First-principles data

compound & symmetry & case & method & result & experiment \\
\hline
AlGa$_2$N$_3$ & P3m1 & carbon replacing nitrogen ($\mathrm{C_{N}}$) (next to 4 Ga), biaxial ε$_∥$ = +4.5% in (0001) ({111} in cubic indices), 1/12 substitution & PBEsol & unit-cell edge length a 3.294 Å; unit-cell edge length c 7.619 Å; average distance from the dopant site to its 4 nearest neighbors 1.994 Å; lattice volume change on a per-atom basis 0.480 % & - \\
ZrTiCN & R3m & boron replacing carbon ($\mathrm{B_{C}}$) (next to 3 Ti and 3 Zr), 1 out of 8 & r²SCAN & unit-cell edge length a 3.185 Å; unit-cell edge length c 31.02 Å; average distance from the dopant site to its 6 nearest neighbors 2.276 Å; lattice volume change on a per-atom basis 0.735 % & - \\
Hf$_3$N$_4$ & I4$_1$/amd & - & PBEsol & unit-cell edge length a 6.355 Å; unit-cell edge length c 8.978 Å & - \\
TiWO5 & Pmn21 & - & r²SCAN & unit-cell edge length a 3.775 Å; length of lattice vector b 3.895 Å; unit-cell edge length c 12.53 Å & - \\
Zr$_2$CN & Pmmm & +3% biaxial strain in the (100) plane ({110} of the parent cubic lattice) & PBEsol & unit-cell edge length a 3.211 Å; length of lattice vector b 3.358 Å; unit-cell edge length c 4.751 Å & - \\
NiAs-type CrTe & - & - & PBEsol & unit-cell edge length a 4.057 Å; unit-cell edge length c 6.040 Å; density 6.929 g/cm3; mean nearest-neighbor separation 2.787 Å; shortest interatomic distance d$_{min}$ 2.787 Å & a = 3.98, c = 6.21 Å (NiAs type (B8)) \\
δ-HfN & - & - & PBEsol & unit-cell edge length a 4.507 Å; density 13.97 g/cm3; mean nearest-neighbor separation 2.253 Å; shortest interatomic distance d$_{min}$ 2.253 Å & a = 4.5 Å (NaCl type), density 13.936 g/cm³ (NaCl type, powder, 302 K, X-ray diffraction) \\
Ag$_3$Ni & Pm$\bar{3}$m & - & PBEsol & unit-cell edge length a 3.918 Å; density 10.56 g/cm3; mean nearest-neighbor separation 2.770 Å; shortest interatomic distance d$_{min}$ 2.770 Å & - \\
Sn2GeGa5 & P3m1 & As substituting for Ga (next to 7 Ga), 20% As & PBEsol & unit-cell edge length a 3.962 Å; unit-cell edge length c 14.10 Å; average distance from the dopant site to its 7 nearest neighbors 2.828 Å & - \\
TaScC$_2$ & R$\bar{3}$m & - & PBEsol & unit-cell edge length a 3.171 Å; unit-cell edge length c 15.77 Å; density 9.067 g/cm3; mean nearest-neighbor separation 2.233 Å; shortest interatomic distance d$_{min}$ 2.212 Å & - \\
Pb2SSe & R-3m & - & PBE & unit-cell edge length a 4.322 Å; unit-cell edge length c 21.18 Å & - \\
FePO$_3$ & R3m & - & PBEsol & unit-cell edge length a 5.454 Å; unit-cell edge length c 7.373 Å & - \\